Simulation summary

Crystal, Case, Method, Valence band maximum below the vacuum level [eV], observed
indium antimonide-I (110), thickness t = 6.9 Å, r²SCAN, 4.80, "ionisation energy 4.77 eV (single crystal, (110) face, photoelectric threshold)"